First-principles data

DFT-PBEsol gives MnP-type CrP in Pnma a formation enthalpy of -0.65 eV/atom. Experiment gives CrP (Pnma) a formation enthalpy of -106.7 kJ/mol (298 K).